First-principles data

Task: estimate the rVV10 result for Hg2AsI2 (P-1) (at 2 GPa).
Answer: frequency of the lowest Γ-point optical mode (negative values denote imaginary frequencies) 26.34 cm-1

Q: What does DFT-r2SCAN give for CaIn₂PbBr₆ (#146) (+1.5% [0001] uniaxial strain)?
A: The frequency of the lowest Γ-point optical mode (negative values denote imaginary frequencies) is 32.06 cm-1, the direction-averaged optical dielectric constant is 3.969, the direction-averaged n(0) is 1.992 and the refractive index difference ne − no is -0.032.

Task: estimate the r2SCAN+D3(BJ) result for SrIn₂Se₄ (#97).
Answer: frequency of the lowest Γ-point optical mode (negative values denote imaginary frequencies) 45.88 cm-1, direction-averaged optical dielectric constant 6.165, direction-averaged n(0) 2.483 and refractive index difference ne − no 0.357

Task: estimate the SevenNet-l3i5 (machine-learned potential) result for InLuZn (P-62m).
Answer: frequency of the lowest Γ-point optical mode (negative values denote imaginary frequencies) 57.47 cm-1

Task: estimate the DFT-PBEsol result for CaHfCu₄Al₂ (#187).
Answer: frequency of the lowest Γ-point optical mode (negative values denote imaginary frequencies) 99.48 cm-1, phonon-induced electrical resistivity parallel to the basal plane at 300 K 16.82 μΩ·cm, phonon-limited electrical resistivity ρc at 300 K 63.55 μΩ·cm, λe-ph 0.274 and electronic mean free path at T = 300 K 7.795 nm

Task: estimate the DFT-r2SCAN result for Cs₂Ag₂SeTe (#99) (at the lattice parameters of Cs₂Na₂SeTe).
Answer: frequency of the lowest Γ-point optical mode (negative values denote imaginary frequencies) 14.30 cm-1

Task: estimate the r2SCAN+D3(BJ) result for Ca₂In₂S₅ (#164) (+0.8% equibiaxial strain in (0001)).
Answer: frequency of the lowest Γ-point optical mode (negative values denote imaginary frequencies) 31.99 cm-1

Q: What does DFT-r2SCAN give for AlLa₂Y (#119)?
A: The frequency of the lowest Γ-point optical mode (negative values denote imaginary frequencies) is -43.00 cm-1.

Task: estimate the DFT-r2SCAN result for BaSrTe₂ (#166) (uniaxial ε_[11-20] = +3%, ε⊥ = 0).
Answer: frequency of the lowest Γ-point optical mode (negative values denote imaginary frequencies) 71.71 cm-1, direction-averaged optical dielectric constant 5.261 and direction-averaged n(0) 2.294

Q: What does DFT (LDA) give for CaSn₂ (#164)?
A: The frequency of the lowest Γ-point optical mode (negative values denote imaginary frequencies) is 137.9 cm-1.

Q: What does PET-OMat-S (machine-learned potential) give for CdHgZn2Te4 (Cm)?
A: The frequency of the lowest Γ-point optical mode (negative values denote imaginary frequencies) is 25.01 cm-1.

Q: What does rigid-ion Morse (force field) give for SrZnO₂ (#63)?
A: The frequency of the lowest Γ-point optical mode (negative values denote imaginary frequencies) is -38.93 cm-1.

Task: estimate the DFT (LDA) result for B₂Cl₃I₃ (#174) (remark: doubtful: it relaxed to a cell whose proportions differ from the given one's by over 8%).
Answer: frequency of the lowest Γ-point optical mode (negative values denote imaginary frequencies) 35.27 cm-1, direction-averaged optical dielectric constant 3.520, direction-averaged n(0) 1.876 and refractive index difference ne − no -0.340

Q: What does DFT-PBEsol give for brownmillerite Sr2In2O5 (Ima2) (-1.6% uniaxial strain along [100])?
A: The frequency of the lowest Γ-point optical mode (negative values denote imaginary frequencies) is 82.79 cm-1.

Q: What does vdW-DF give for InYSn2 (P4/mmm)?
A: The frequency of the lowest Γ-point optical mode (negative values denote imaginary frequencies) is 52.98 cm-1.

Q: What does DFT-r2SCAN give for InGaTe2 (I4/mcm) (-1.5% uniaxial strain along [100], other dimensions held) (remark: doubtful: differences from other cells or methods may come from unequal k-meshes, smearings or other settings)?
A: The frequency of the lowest Γ-point optical mode (negative values denote imaginary frequencies) is -35.98 cm-1.